Calculated properties

Q: What does Stillinger-Weber (force field) give for Cd$_{2}$HgSeTe$_{2}$ in P3m1, no. 156?
A: The wavenumber of the lowest-lying optical phonon at the Brillouin zone centre (negative if imaginary) is 40.87 cm^-1.

Task: estimate the PET-OMat-S (machine-learned potential) result for FeNiSi$_{4}$ in R$\bar{3}$m, no. 166.
Answer: wavenumber of the lowest-lying optical phonon at the Brillouin zone centre (negative if imaginary) 93.73 cm^-1

Task: estimate the MACE-MPA-0 (machine-learned potential) result for MgCdZn2O4 in Amm2.
Answer: wavenumber of the lowest-lying optical phonon at the Brillouin zone centre (negative if imaginary) 47.52 cm^-1

Q: What does DFT-PBE give for ordered Ga$_{1.5}$Al$_{0.5}$AsBi in Cm, no. 8?
A: The wavenumber of the lowest-lying optical phonon at the Brillouin zone centre (negative if imaginary) is 31.93 cm^-1.

Q: What does PET-OMAD-S (machine-learned potential) give for BaCuGaP$_{2}$ in I$\bar{4}$m2, no. 119?
A: The wavenumber of the lowest-lying optical phonon at the Brillouin zone centre (negative if imaginary) is 64.55 cm^-1.

Q: What does DFT-PBEsol give for WRuO4 in Cmmm?
A: The wavenumber of the lowest-lying optical phonon at the Brillouin zone centre (negative if imaginary) is 131.6 cm^-1.

Q: What does MACE-MPA-0 (machine-learned potential) give for Ta$_{3}$WN$_{4}$ in Imm2, no. 44?
A: The wavenumber of the lowest-lying optical phonon at the Brillouin zone centre (negative if imaginary) is 107.3 cm^-1.

Task: estimate the DFT-PBEsol result for NaScSTe in R3m, no. 160.
Answer: wavenumber of the lowest-lying optical phonon at the Brillouin zone centre (negative if imaginary) 124.7 cm^-1

Task: estimate the PET-OMat-S (machine-learned potential) result for Hg4ZnSe5 in R3m.
Answer: wavenumber of the lowest-lying optical phonon at the Brillouin zone centre (negative if imaginary) 19.30 cm^-1

Q: What does EAM (force field) give for Ti$_{2}$TaMo$_{3}$ in Cmmm, no. 65?
A: The wavenumber of the lowest-lying optical phonon at the Brillouin zone centre (negative if imaginary) is 48.39 cm^-1.

Q: What does DFT-PBE give for ordered Mg$_{0.5}$Cd$_{0.25}$Zn$_{0.25}$O in R3m, no. 160?
A: The wavenumber of the lowest-lying optical phonon at the Brillouin zone centre (negative if imaginary) is 92.05 cm^-1.

Q: What does SevenNet-l3i5 (machine-learned potential) give for ordered Sr$_{0.25}$Ca$_{0.75}$O in R$\bar{3}$m, no. 166?
A: The wavenumber of the lowest-lying optical phonon at the Brillouin zone centre (negative if imaginary) is 96.45 cm^-1.

Q: What does MACE-MPA-0 (machine-learned potential) give for Sn$_{2}$GeSeTe$_{2}$ in P3m1, no. 156?
A: The wavenumber of the lowest-lying optical phonon at the Brillouin zone centre (negative if imaginary) is 47.80 cm^-1.

Q: What does PET-OMat-S+D3(BJ) (machine-learned potential) give for W$_{2}$MoS$_{3}$Se$_{3}$ in Cm, no. 8?
A: The wavenumber of the lowest-lying optical phonon at the Brillouin zone centre (negative if imaginary) is 100.7 cm^-1.

Q: What does DFT-PBEsol give for TiWO$_{5}$ in Pmn2$_{1}$, no. 31?
A: The wavenumber of the lowest-lying optical phonon at the Brillouin zone centre (negative if imaginary) is 23.47 cm^-1.

Task: estimate the PET-OMat-S (machine-learned potential) result for Sr2PdZnSi6 in Cm.
Answer: wavenumber of the lowest-lying optical phonon at the Brillouin zone centre (negative if imaginary) 80.56 cm^-1